Computed values

## La6YSe8 in Fm-3m
WC results
N(E) within ~0.4 eV of EF: 0.504 states/eV per atom